LiPd2Sn (Fm-3m) by PBE -> net magnetic moment μ 0.00 Bohr magnetons per atom
He₂FeZrF₆ (I4/mmm, No. 139) by PBEsol+U+V (U and V by linear response) -> highest PBEsol+U+V on-site magnetic moment 3.45 μ_B
Mn2SbO6 (P42/mnm) by PBE -> formation energy per atom -1.53 eV per atom
Pd₃La₂Si₅ (Ibam, No. 72) by r²SCAN -> cell volume per atom 18.1 Å³/atom
maxwellite (NaFeAsO₄F) by a test of r2SCAN+U's magnetic order (no splitting calculated) -> mean altermagnetic spin-splitting energy calculated with the HSE06 hybrid functional 0.000 eV
BeLiSb (F4̄3m, No. 216) by r²SCAN -> mass density 4.17 g cm⁻³, cohesive energy 2.88 eV per atom
matlockite-type PbIF by vdW-DF-cx -> formation energy per atom -1.51 eV per atom
Be₂Ni₂B₃ (C2/c, No. 15) by PBE -> mass density 5.21 g cm⁻³, cohesive energy 5.19 eV per atom, N(EF) 0.21 per eV per atom